DFT results

We ran DD-PBE0 on N on O's site in amorphous InGaZnO4 of low density (4.75 g/cm³) (at an O site originally bonded to Ga at 1.80 Å, Zn at 1.91 Å, Zn at 2.10 Å, Fermi level at the conduction band minimum, against ½N2 and ½O2) (remark: a learned potential made the glass; not checked against measurements, and a related check on crystals missed; one site in one model) and found that its formation energy in charge state +1 is 6.57 eV and its formation energy in charge state -1 is 3.40 eV. When CH₂OH* on PhEt-covered Mo(110) (1.7 PhEt nm⁻²) (1.75 nm² cell, PhEt: ethylbenzene) is calculated with r2SCAN+rVV10//rev-vdW-DF2 (remark: the same calculation in rev-vdW-DF2 missed its lab check on clean surfaces; the search may have missed a lower arrangement of the layer), the reaction energy to form it from the gases CH₄, H₂O and H₂ is 0.62 eV. When the RuO(CH₂CHCHCH₂) adsorbate on Ru(101̄5) is calculated with RPBE//rev-vdW-DF2 (remark: the same calculation in rev-vdW-DF2 missed its lab check; a bond is so stretched that an adsorbate may be little more than its pieces), the energy of formation from Ru(s), CH₄(g), H₂O(g) and H₂(g) is 3.65 eV. We ran r2SCAN+rVV10//rev-vdW-DF2 on CH₃CHOH on the (111) surface of rhodium precovered with 6.0 chlorine atoms per nm² (in-plane cell area 1.01 nm²) (remark: the same calculation in rev-vdW-DF2 missed its lab check on clean surfaces; the slab's lower magnetic state isn't used) and found that its reaction energy to form it from the gases CH₄, H₂O and H₂ is 1.46 eV and its coverage-induced change in adsorption energy from the clean surface (positive if weaker) is 0.16 eV.